{"compound": "CsGeO6Br", "space_group": "No. 149", "method": "DFT (r2SCAN)", "remark": "doubtful: two programs disagree under PBEsol", "average distance from the Br site to its 6 nearest neighbors [Å]": 1.807}